DFT results

| crystal | space group | system | theory | theoretical band gap [eV] |
|---|---|---|---|---|
| Ta2AsP | Imm2 | +4.5% shear strain between [010] and [100] | DFT (PBE) | 0.00 |
| Hf₅CN₄ | R3̄m | biaxially strained by -1.2% in the (0001) plane | WC | 0.00 |